At the PBEsol level, Sr2ZrTaO6 (strontium zirconium tantalum oxide) [Fm-3m, no. 225] shows an energy of formation of -3.1 eV/atom. At the r2SCAN level, HgIn4P4Te [R3m] shows an energy of formation of -0.3 eV/atom. At the r²SCAN+SOC level, TaWNb2Si4P4 [I4mm] shows an energy of formation of -0.6 eV/atom. At the HSE06 level, Hf6Bi2P [P-62m] (remark: doubtful: it includes the strain energy of another functional's geometry) shows an energy of formation of -0.5 eV/atom. According to SevenNet-l3i5 (machine-learned potential), the Ce-Ni-Al compound CeNiAl [P-62m, no. 189] has an energy of formation of -0.6 eV/atom. At the HSE06 level, KGaS2 (potassium gallium sulfide) [C2, no. 5] shows an energy of formation of -1.1 eV/atom. At the HSE06 level, CaScSb2 [I4/mmm] (remark: doubtful: it includes the strain energy of another functional's geometry) shows an energy of formation of -0.8 eV/atom. At the r2SCAN level, Mg3CdHfO6 (magnesium cadmium hafnium oxide) [R3m, no. 160] shows an energy of formation of -2.5 eV/atom. According to r²SCAN-L, the Ni-Ag-In compound Ni5Ag3In4 [P3m1, no. 156] has an energy of formation of 0.0 eV/atom. According to LDA, HgGeSe [P3m1, no. 156] has an energy of formation of -0.1 eV/atom. At the RPA@r²SCAN level, CIN [R3m, no. 160] shows an energy of formation of 0.5 eV/atom. Experiment gives it a formation enthalpy of 39.71 kcal/mol (298 K). At the PBEsol level, Cu2HgSnSTe3 [Cm, no. 8] shows an energy of formation of -0.2 eV/atom. At the WC level, AgLaSe2 (silver lanthanum selenide) [R-3m, no. 166] (remark: doubtful: it includes the strain energy of another functional's geometry) shows an energy of formation of -1.2 eV/atom. At the r²SCAN+rVV10 level, TaSn4S6Se4 [P3m1, no. 156] shows an energy of formation of -0.6 eV/atom. According to r2SCAN, SrHgIn3 [I4mm] has an energy of formation of -0.4 eV/atom. At the MS-PBEl level, NaUSe4 (sodium uranium selenide) [R-3m, no. 166] (remark: doubtful: this method may have relaxed the cell to another structure than the given one) shows an energy of formation of -0.6 eV/atom. At the PET-OMat-S (machine-learned potential) level, CdIn4Sb4S [R3m, no. 160] shows an energy of formation of -0.2 eV/atom. At the r2SCAN level, the Ti-Ru-Al compound Ti5Ru4Al [P4/mmm, no. 123] shows an energy of formation of -0.7 eV/atom. According to PBEsol, the Pd-Ni compound PdNi6 [R-3m, no. 166] has an energy of formation of 0.1 eV/atom. According to LDA, Cu2O (copper oxide) [P4_2/mnm, no. 136] (remark: doubtful: it includes the strain energy of another functional's geometry) has an energy of formation of -0.4 eV/atom. Experimentally, Cu2O (cuprite, Pn-3m) has a formation enthalpy of -168.6 kJ/mol, or -0.5825 eV/atom (298 K). At the PBEsol level, MoCo3Si5 [I-4m2] shows an energy of formation of -0.5 eV/atom. At the SevenNet-0 (machine-learned potential) level, Al6N4PAs [P3m1, no. 156] (remark: doubtful: it relaxed to a cell whose proportions differ from the given one's by over 8%) shows an energy of formation of -0.9 eV/atom. At the PBEsol level, Y4N2STeSe [P-1] (P-1 order with 80% unlike pairs) shows an energy of formation of -1.9 eV/atom. According to MACE-MPA-0 (machine-learned potential), BaCu2Se4 (barium copper selenide) [I4_1/a, no. 88] has an energy of formation of -0.6 eV/atom.